Simulation summary

r²SCAN with spin–orbit coupling run on ReCa2NaO6 in P2_1/c finished: valence-band spin splitting = 0.00 meV, spin-splitting parameter α of the valence band = 0.00 eV Å, spin-orbit-induced spin splitting in the conduction band = 0.00 meV, spin-splitting strength α in the conduction band = 0.00 eV Å
r2SCAN meta-GGA run on SnPd9Ti2 in P4/mmm, 119Sn Mössbauer spectroscopy finished: Sn Mössbauer isomer shift with respect to CaSnO3 or SnO2 = 1.70 mm/s, Mössbauer quadrupole splitting of tin = -0.11 mm/s, Sn-site Vzz = 1.36 ×10²¹ V/m², asymmetry parameter of the electric field gradient at Sn = 0.00
r2SCAN meta-GGA run on InZn2Sr3 in P4/mmm finished: average Bader charge of Sr = 1.25 e, average Bader charge of Zn = -1.23 e, average Bader charge of In = -1.30 e
r2SCAN meta-GGA run on AlFeMn2 in Pmmm finished: 450 nm reflectance = 52 %, 550 nm reflectance = 55 %, 633 nm reflectance = 58 %, 650 nm reflectance = 59 %
r2SCAN meta-GGA run on Pt3Rh3V2 in Pm finished: C44 = 85.8 GPa, C55 = 119 GPa, C66 = 88.8 GPa, C15 = 1.9 GPa, C25 = -1.7 GPa, C35 = -3.4 GPa
r²SCAN+rVV10 run on Eu2CdAs2 in Cmc21, 151Eu Mössbauer spectrum finished: average Mössbauer isomer shift (IS) referenced to EuF3 = -10.3 mm/s
r²SCAN+rVV10 run on W3MoTe2Se4S2 in P3m1 finished: shortest W–S distance = 2.44 Å, shortest Mo–Se distance = 2.53 Å, shortest W–Se distance = 2.53 Å, shortest W–Te distance = 2.69 Å
r2SCAN meta-GGA run on Zn8Au6Mn in R-3 finished: Mn-site Vzz = 5.51 ×10²¹ V/m², asymmetry parameter of the electric field gradient at Mn = 0.00, abs(CQ) for Mn = 44.0 MHz, Mn NQR frequency ν_NQR (highest line) = 13.2 MHz
r2SCAN meta-GGA run on GaHgNa2F8 in Cmmm finished: formation energy per atom = -2.41 eV atom⁻¹
r2SCAN meta-GGA run on Ru5Sc2GeB2 in P4/mbm finished: small-sphere absorption in water over the 400–700 nm range = 11 μm²/μm³, small-sphere absorption in water over the 700–1350 nm range = 7.7 μm²/μm³
r2SCAN meta-GGA run on Ni6ScGe4 in P-6m2 finished: average Bader charge of Sc = 1.60 e, average Bader charge of Ni = -0.18 e, average Bader charge of Ge = -0.13 e
r2SCAN meta-GGA run on AuPd8Fe2 in Immm finished: mean atoms-in-molecules (AIM) basin volume for Fe = 10.4 Å^3, mean atoms-in-molecules (AIM) basin volume for Pd = 16.2 Å^3, mean atoms-in-molecules (AIM) basin volume for Au = 17.2 Å^3
r2SCAN meta-GGA run on Sr6In2N in Fm-3m finished: DOS at the Fermi level = 0.56 per eV per atom
r2SCAN meta-GGA run on Ga2Cu4MnSc in P4/mmm finished: DOS at the Fermi level = 0.29 per eV per atom
r2SCAN meta-GGA run on Rb5ThO5 in C2/m finished: calculated electronic band gap = 0.00 eV
HSE06 hybrid DFT run on BiAgBa2 in Fm-3m finished: calculated electronic band gap = 0.29 eV